Relaxed structures from a DFT study of the aqueous cleavage of the Si-O bond of Si(OH)3-OSiH3 (a cluster model of SiO2) by HF with H3O⁺; 3 further explicit waters, its parts already together

They can include metastable forms and fragments. Learned potentials proposed many of the starting structures.

The reactants' complex (1 F, 16 H, 8 O and 2 Si atoms, charge +1, singlet), relaxed in B3LYP-D4 in a continuum of water:
27
pbc="F F F"
O 1.203 0.378 0.298
Si 0.667 1.725 1.073
O 1.648 2.16 2.295
O -0.896 1.511 1.548
O 0.64 2.926 0.007
Si 0.222 3.537 -1.468
F 2.197 -1.665 1.612
O -0.672 -3.194 -1.049
O 1.009 -3.668 1.064
O -2.444 0.603 -0.657
O -0.403 -0.644 -1.524
H 1.604 -0.372 0.808
H 1.808 1.562 3.041
H -1.094 0.929 2.299
H -1.254 3.623 -1.564
H 0.743 2.652 -2.535
H 0.821 4.885 -1.582
H 1.669 -2.532 1.383
H -2.703 1.362 -1.205
H -0.442 -3.745 -1.817
H -0.519 -1.639 -1.357
H 0.473 -3.979 1.812
H 0.375 -3.519 0.316
H -2.064 0.991 0.163
H -1.594 -3.421 -0.838
H 0.288 -0.302 -0.871
H -1.283 -0.164 -1.255
